trifluoramine (space group I$\bar{4}$3m, No. 217), (110) surface plane; r2SCAN+rVV10; surface energy: 0.1 J/m2
FeSSe (space group P2$_{1}$/c, No. 14), (100) surface plane, nonmagnetic calculation; r2SCAN+rVV10; surface energy: 1.0 J/m2
BaCa6Pd3O12 (space group C2), (10-1) surface; DFT (r2SCAN); surface energy: 1.2 J/m2
La$_{4}$O$_{13}$Si$_{3}$Yb (space group P6$_{3}$, No. 173), (0001) surface plane; DFT (r2SCAN) (remark: may be polar); surface energy: 1.3 J/m2
perfluoromethane phase II, (20$\bar{1}$) surface plane; r2SCAN+rVV10; surface energy: 0.1 J/m2
Ca$_{5}$RhSm$_{2}$ (space group C2/m, No. 12), (201) surface plane; DFT-PBEsol; surface energy: 0.5 J/m2
Nb$_{4}$Ni$_{28}$Ta$_{5}$ (space group C2/m, No. 12), (100) surface plane, nonmagnetic calculation; DFT (r2SCAN); surface energy: 2.9 J/m2
AgInO$_{8}$Se$_{2}$ (space group C2/m, No. 12), (10$\bar{1}$) surface plane; DFT (r2SCAN); surface energy: 0.4 J/m2
Fe$_{3}$Rh (space group Fm$\bar{3}$m, No. 225), (110) surface plane; DFT (r2SCAN); surface energy: 2.4 J/m2
Mg$_{4}$O$_{30}$Zr$_{13}$ (space group P$\bar{1}$, No. 2), (120) surface plane; DFT (r2SCAN); surface energy: 1.0 J/m2
AsGaGe$_{8}$ (space group Imm2, No. 44), (101) surface plane; DFT (r2SCAN) (remark: may be polar); surface energy: 1.1 J/m2
KNa$_{3}$O$_{28}$Si$_{8}$Ta$_{4}$ (space group P1, No. 1), (110) surface plane; DFT (r2SCAN); surface energy: 0.9 J/m2
Pd$_{3}$S (space group Cmcm, No. 63), (101) surface plane; DFT-PBEsol; surface energy: 1.2 J/m2
Cd9Ga4Te11 (space group Pmm2), (010) surface; r2SCAN+rVV10 (remark: perhaps lowered by a distortion); surface energy: 0.4 J/m2
B-type gadolinium sesquioxide, (20$\bar{1}$) surface plane; DFT (r2SCAN); surface energy: 0.9 J/m2
Re$_{2}$TaV (space group Fm$\bar{3}$m, No. 225), (211) surface plane; DFT (r2SCAN); surface energy: 3.6 J/m2